Computed values

## HgBiP in R3m
RPA@r²SCAN results
remark: doubtful: it includes the strain energy of another functional's geometry
formation enthalpy: 0.18 eV/atom

## Ti3ZnC2 in P6_3/mmc
DFT-r2SCAN results
formation enthalpy: -0.82 eV/atom

## PbAg2SiSTe3 in Cm
BEEF-vdW results
formation enthalpy: -0.21 eV/atom

## Ca2Au3Si in R-3m
DFT-r2SCAN results
formation enthalpy: -0.61 eV/atom

## Au5Sn2 in P4/mmm
DFT-r2SCAN results
formation enthalpy: 0.01 eV/atom

## Cd3FeCu2O6 in C2/m
DFT-PBEsol results
formation enthalpy: -0.82 eV/atom

## Na3Ca3P2Sb in P-62m
DFT-PBEsol results
formation enthalpy: -0.77 eV/atom

## InCdBiBr2Cl4 in C2
r²SCAN+SOC results
formation enthalpy: -1.08 eV/atom

## In3Ga3N5As in P3m1
DFT-PBEsol results
formation enthalpy: -0.14 eV/atom

## Li6PO5I in F-43m
DFT-HSE06 results
remark: doubtful: it includes the strain energy of another functional's geometry
formation enthalpy: -2.18 eV/atom

## WReTeSe3 in Pmn21
r²SCAN+rVV10 results
formation enthalpy: -0.25 eV/atom

## CsNa2Au3Bi2 in R-3m
rev-vdW-DF2 results
remark: doubtful: it relaxed to a cell whose proportions differ from the given one's by over 8%
formation enthalpy: -0.31 eV/atom